Compound  Space group  System  Functional  Result
MgSe  R3m  -0.8% uniaxial strain along [1-100]  PET-MAD-S 1.6+D3(BJ) (machine-learned potential)  energy relative to the unstrained structure 0.273 meV atom⁻¹; σ (uniaxial, tension positive) -0.398 GPa
ordered Cs₀.₂₅K₀.₇₅H  I4/mmm  under biaxial strain of +1.6% in the (001) plane  PET-OMat-S+D3(BJ) (machine-learned potential)  energy relative to the unstrained structure 1.263 meV atom⁻¹; mean in-plane stress (negative in compression) 0.497 GPa
ordered W₀.₂₅Mo₀.₇₅S₂  P6̄m2  +2.25% shear deformation between [11̄00] and [0001]  r²SCAN+D3(BJ)  energy relative to the unstrained structure 0.468 meV atom⁻¹; shear component of the stress tensor 0.365 GPa
FeSeS  Pmn2₁  +2.25% shear deformation between [010] and [001]  PBEsol  energy relative to the unstrained structure 3.273 meV atom⁻¹; shear component of the stress tensor 3.241 GPa
ScInAlN₃  P3m1  +2% biaxial (0001) strain at constant perpendicular cell length  r²SCAN+rVV10  energy relative to the unstrained structure 14.16 meV atom⁻¹; mean in-plane stress (negative in compression) 10.32 GPa
gallium monosulfide  R3̄m  -1.5% uniaxial strain parallel to [0001]  rev-vdW-DF2  energy relative to the unstrained structure 0.843 meV atom⁻¹; σ (uniaxial, tension positive) -0.628 GPa
rhombohedral barium bismuth oxide  R3̄  +0.8% uniaxial strain parallel to [0001]  PBEsol  energy relative to the unstrained structure 0.408 meV atom⁻¹; σ (uniaxial, tension positive) 0.963 GPa
Pb₂AlTaO₆  Fm3̄m  under biaxial strain of -1% in the (001) plane  OFR2  energy relative to the unstrained structure 2.561 meV atom⁻¹; mean in-plane stress (negative in compression) -3.287 GPa
H₄SnP₂F₂  C2/m  under biaxial strain of -1% in the (001) plane  PET-OMAD-S+D3(BJ) (machine-learned potential)  energy relative to the unstrained structure 0.555 meV atom⁻¹; mean in-plane stress (negative in compression) -0.646 GPa
Ga5P4Sb  Imm2  +1% biaxial strain in the (100) plane  PET-MAD-S 1.6 (machine-learned potential)  energy relative to the unstrained structure 2.106 meV atom⁻¹; mean in-plane stress (negative in compression) 1.522 GPa
Sc₅Al₂N₇  R3̄m  under biaxial strain of +0.5% in the (0001) plane  PET-OMAD-S (machine-learned potential)  energy relative to the unstrained structure 0.820 meV atom⁻¹; mean in-plane stress (negative in compression) 2.516 GPa
zinc silicon nitride  P3m1  uniaxial ε_[112̄0] = +1.5%, ε⊥ = 0  r²SCAN  energy relative to the unstrained structure 2.317 meV atom⁻¹; σ (uniaxial, tension positive) 4.930 GPa
B₂PSb  R3m  +1.5% uniaxial strain parallel to [0001]  LDA  energy relative to the unstrained structure 3.104 meV atom⁻¹; σ (uniaxial, tension positive) 4.500 GPa
ScRh₂NiB  P4/mmm  under biaxial strain of +1.5% in the (110) plane  MACE-MPA-0 (machine-learned potential)  energy relative to the unstrained structure 4.677 meV atom⁻¹; mean in-plane stress (negative in compression) 3.722 GPa
chalcopyrite zinc tin diphosphide  -  +0.8% uniaxial strain parallel to [001]  PBEsol  energy relative to the unstrained structure 0.332 meV atom⁻¹; σ (uniaxial, tension positive) 0.601 GPa
HfNb₂N  P4/nmm  under biaxial strain of +2% in the (001) plane  r²SCAN  energy relative to the unstrained structure 10.65 meV atom⁻¹; mean in-plane stress (negative in compression) 5.338 GPa